Computed values

A sheet of As2Se3 (space group C2/m) (1L) was studied in HSE06@PBE, where its calculated VBM–CBM gap equals 1.30 eV. In the lab, bulk As2Se3 (amorphous) shows an optical gap of 1.76 eV (Tauc plot).

SnSi2N4 (space group Pm) was studied in DFT (PBEsol), where its calculated VBM–CBM gap equals 2.05 eV.

Within r²SCAN+D4, a (110)-oriented β-cristobalite SiO2 surface (space group I-42d) (t_film = 5.3 Å) (remark: doubtful: it includes the strain energy of another functional's geometry) is found to have a surface energy of 1.47 J/m². In experiments on SiO2 (amorphous), the mean surface energy is 0.259 J/m² (296 K, surface enthalpy, dried precipitated silica gel, heat of solution calorimetry).

a (11-20)-oriented hexagonal CdS surface (t_film = 8.4 Å) was studied in PW91 (remark: doubtful: it includes the strain energy of another functional's geometry), where its surface energy equals 0.33 J/m².